Simulation summary

Compound  Case  Theory  Remark  log10(R_Cu(111)/R_Al2O3) for uptake at 150 °C
pair of bare Cu(111) and, as its reference, amorphous Al2O3 with 7.2 OH/nm²  initial uptake of tetraisopropoxohafnium with no inhibitor, P_prec = 10 Pa  transition-state theory on optB88-vdW//r²SCAN+rVV10 (no better than guessing on published processes)  r2SCAN+rVV10 missed its lab check on sticking probabilities; first steps on ideal surfaces, not a film's selectivity; one patch of a glass that a learned potential made; the slab has a lower form; this approach missed its lab check on selectivity; uptake on Al2O3 may be too high; uptake on Cu(111) may be too high  0.0